- Si(100)-(2×1) with the dangling bond of every dimer atom saturated by one H, surface Si atom (bonded to H and 2 Si, and to Cl of the adsorbate; level with the adsorbate-free surface's top heavy atom) beside reacted GeCl4 (split into Cl3Ge (on Si) and Cl (on Si)), coverage 0.85 per nm²: r2SCAN+rVV10 (remark: other products may be lower) d_Si-H 1.49 Å, d_min(Si–Si) 2.33 Å, longest Si–Si bond length 2.36 Å, interatomic distance of the Si-Cl bond (substrate to adsorbate) 2.08 Å